With detailed balance with unit sticking on RPBE//rev-vdW-DF2, we obtain for CH3CHCH2 adsorbed on Mo(110) (remark: the same calculation in rev-vdW-DF2 missed its lab check on binding energies) a lg(k_des/s⁻¹) at T = 200 °C of 10.0, a lg(k_des/s⁻¹) at T = 300 °C of 11.3 and a lg(k_des/s⁻¹) at T = 400 °C of 12.2. With detailed balance with unit sticking on rev-vdW-DF2, we obtain for N2 adsorbed on the Si-terminated (112) surface of tetragonal MoSi2 (remark: this method missed its lab check on binding energies) a lg(k_des/s⁻¹) at T = 200 °C of 12.1, a lg(k_des/s⁻¹) at T = 300 °C of 12.2 and a lg(k_des/s⁻¹) at T = 400 °C of 12.2. With detailed balance with unit sticking on r²SCAN+rVV10//rev-vdW-DF2, we obtain for Ru(chd)(CO)3 adsorbed on Ru(0001) (chd: 1,3-cyclohexadiene) (remark: the same calculation in rev-vdW-DF2 missed its lab check on binding energies) a lg(k_des/s⁻¹) at T = 200 °C of -26.0, a lg(k_des/s⁻¹) at T = 300 °C of -17.9 and a lg(k_des/s⁻¹) at T = 400 °C of -12.2.